Computed values

crystal, symmetry, method, inverse range of the dielectric screening [Å⁻¹]
orthorhombic InBr, #63, a fit to the RPA's screening (on r2SCAN's bands), 1.13